Computed values

Within r2SCAN+rVV10 with HSE06 band edges, a film of Cu2SiS3(010) (Cc) on K2O(110) (Fm-3m) is found to have a valence band discontinuity ΔE_v (positive if higher in Cu2SiS3) of -0.287 eV and a conduction band discontinuity ΔE_c (positive if higher in Cu2SiS3) of -0.996 eV.
Within r2SCAN+rVV10, the ZnS(0001)B (P63mc) [4H polytype]/C(111) (Fd-3m) interface, coincidence cell 2 is found to have a shortest interatomic distance across the interface of 1.84 angstrom.
Within r2SCAN+rVV10 with HSE06 band edges, a film of Mg2GeO4(110) (Fd-3m) on NaLuS2(10-14) (R-3m) is found to have a valence band discontinuity ΔE_v (positive if higher in Mg2GeO4) of -2.62 eV and a conduction band discontinuity ΔE_c (positive if higher in Mg2GeO4) of -0.623 eV.
HfO2(100) (Pca21) covered by MoP(10-10) (P-6m2) was studied in r2SCAN+rVV10 with HSE06 band edges (remark: this method failed a lab check: a barrier's change between two metals on one substrate), where its n-type barrier height equals 1.84 eV and its p-type barrier height equals 4.20 eV.
Sr2CaMoO6 [P21/c] was studied in r2SCAN, where its r2SCAN work of adhesion to Pd(001) equals 1.05 J m⁻² and its W_ad/W_coh with Pd(001) (r2SCAN) equals 0.30.
ScAlO3(100) (Pnma) covered by Y2C(10-14) (R-3m) was studied in r2SCAN+rVV10 with HSE06 band edges (remark: this method failed a lab check: a barrier's change between two metals on one substrate), where its n-type barrier height equals 1.64 eV and its p-type barrier height equals 4.90 eV.
the CoSi2(111) (Fm-3m)/Al5C3N(0001) (P63/mmc) interface was studied in r2SCAN+rVV10, where its shortest interatomic distance across the interface equals 2.06 angstrom and its interface dipole equals 1.79 eV.
Within r2SCAN+rVV10, the MoTe2(001) (P21/m)/YCu5(10-10) (P6/mmm) interface is found to have a W_sep of 1.55 J m⁻², a shortest interatomic distance across the interface of 2.51 angstrom and a Φ(MoTe2) − Φ(YCu5) of 1.29 eV.
Within r2SCAN+rVV10 with HSE06 band edges, the CoAl(110)/ZrO2(110) (polar orthorhombic hafnia type) interface is found to have an n-type barrier height of 1.97 eV.
Within r2SCAN+rVV10, the YPO4(100) (I41/amd)/GaS(0001) (P63/mmc) interface is found to have a W_sep of 0.349 J m⁻², a shortest interatomic distance across the interface of 2.97 angstrom and an interface dipole of 0.307 eV.
Within r2SCAN+rVV10, the MoSi2(110) (I4/mmm)/WSi2(110) (I4/mmm) interface, coincidence cell 2 is found to have a W_sep of 5.33 J m⁻², a shortest interatomic distance across the interface of 2.60 angstrom and a Φ(MoSi2) − Φ(WSi2) of -0.165 eV.
the Ta2Se3(10-1) (P21/m)/WC(10-10) (P-6m2) interface was studied in r2SCAN+rVV10, where its W_sep equals 0.792 J m⁻², its shortest interatomic distance across the interface equals 2.02 angstrom and its Φ(Ta2Se3) − Φ(WC) equals -0.883 eV.
Within r2SCAN+rVV10 with HSE06 band edges, Fm-3m MgSe(100) on Pm-3m PbTiO3(100), fit 2 is found to have a valence band discontinuity ΔE_v (positive if higher in MgSe) of 1.58 eV and a conduction band discontinuity ΔE_c (positive if higher in MgSe) of 1.41 eV.
the Sn(100) (I41/amd)/ZrB2(10-11) (P6/mmm) interface was studied in r2SCAN+rVV10, where its W_sep equals 1.89 J m⁻², its shortest interatomic distance across the interface equals 2.31 angstrom and its Φ(Sn) − Φ(ZrB2) equals -0.0421 eV.
a W2N3(021) slab [Cm] was studied in r2SCAN, where its surface energy equals 2.52 J m⁻².
Within r2SCAN+rVV10, Pnma ZrGe(010) on P63/mmc Ru(0001), fit 2 is found to have a W_sep of 3.86 J m⁻², a shortest interatomic distance across the interface of 2.41 angstrom and a Φ(ZrGe) − Φ(Ru) of -1.56 eV.